First-principles data

c-Zr3N4 (I-43d), interstitial N by r2SCAN with HSE06 band edges (remark: further charges may be stable) -> transition level above valence band (+1/0) 0.58 eV, transition level below conduction band (+1/0) 0.98 eV, transition level above valence band (0/-1) 0.66 eV, transition level below conduction band (0/-1) 0.91 eV
tetragonal DyPS4 (I4_1/acd, #142), F dopant on a S site (FS), 32g (0.09, 0.11, 0.0) by HSE06 (remark: 4f levels left out) -> transition level above valence band (+1/-1) 1.81 eV, transition level below conduction band (+1/-1) 1.40 eV
HP2-silicon(IV) sulfide, substitutional N on the S site, atomic position 4e: 0.41, 0.14, 0.58 by r2SCAN with HSE06 band edges -> transition level above valence band (+1/0) 0.87 eV, transition level below conduction band (+1/0) 2.99 eV, transition level above valence band (0/-1) 1.29 eV, transition level below conduction band (0/-1) 2.57 eV
M-yttrium orthotantalate (C2/c, monoclinic), substitutional F on the O site, site (0.16, 0.29, 0.66), multiplicity 8, Wyckoff letter f by HSE06 -> transition level above valence band (+1/0) 4.77 eV, transition level below conduction band (+1/0) 0.95 eV, transition level above valence band (0/-1) 4.97 eV, transition level below conduction band (0/-1) 0.74 eV
alpha-B (R-3m), Si on B's site, site 18h at 0.14 0.86 0.14 by HSE06 -> transition level above valence band (+1/0) 1.15 eV, transition level below conduction band (+1/0) 0.95 eV, transition level above valence band (0/-1) 1.68 eV, transition level below conduction band (0/-1) 0.42 eV
Ba<sub>2</sub>OTe (P4/nmm, tetragonal), substitutional N on the Te site by r2SCAN+rVV10 with HSE06 band edges -> transition level above valence band (+1/0) 0.89 eV, transition level below conduction band (+1/0) 1.71 eV, transition level above valence band (0/-1) 1.87 eV, transition level below conduction band (0/-1) 0.74 eV
CaTe<sub>2</sub>O<sub>5</sub> (P2<sub>1</sub>/c, monoclinic), interstitial H by r2SCAN with HSE06 band edges -> transition level above valence band (+1/-1) 3.29 eV, transition level below conduction band (+1/-1) 1.42 eV
Sr2NF (Fd-3m), interstitial H by r2SCAN with HSE06 band edges -> transition level above valence band (+1/-1) 1.44 eV, transition level below conduction band (+1/-1) 1.01 eV